DFT results

## HfZrO₄ in Pc, #7, (V_O + La_Hf) complex, polar orthorhombic phase, Hf and Zr in alternate (001) planes, charge +2, spin 1/2, on the O site with 2 Hf and 1 Zr at a mean 2.11 Å, about C1 symmetry, nucleus: Zr with 7 O at 2.03 to 2.28 Å, 2.28 Å from the atom with the most spin
r2SCAN on HSE06 geometries results
remark: the defect's images may have set the spin's place; the isotropic part is numerically unsure by about 3 MHz; the isotropic part lacks core polarization; in a test radical the isotropic part was over 25% off the all-electron value
isotropic ⁹¹Zr hyperfine coupling a: 4.62 MHz

## monoclinic ZrO₂ in P2₁/c, #14, Zn_Zr, charge -1, spin 1/2, about C1 symmetry, nucleus: Zr with 7 O at 2.02 to 2.33 Å, 4.67 Å from the atom with the most spin
r2SCAN on HSE06 geometries results
remark: this charge is never the stable one; the isotropic part is numerically unsure by about 3 MHz; the isotropic part lacks core polarization; in a test radical the isotropic part was over 25% off the all-electron value
isotropic ⁹¹Zr hyperfine coupling a: -8.49 MHz